| formula | space group | system | theory | remark | highest-frequency Γ mode without LO–TO splitting [cm^-1] |
|---|---|---|---|---|---|
| monoclinic Ba$_2$ZnNAs | P2$_1$/m | - | PET-OMat-S (machine-learned potential) | without LO-TO splitting | 528 |
| orthorhombic YGa | Cmcm | on the lattice of YSi | DFT (PBEsol) | without LO-TO splitting | 237 |
| In2Al3As3Bi2 | Imm2 | - | DFT (PBEsol) | without LO-TO splitting | 332 |
| tetragonal B$_2$NP | P$\bar{4}$m2 | - | PET-OMat-S (machine-learned potential) | without LO-TO splitting | 901 |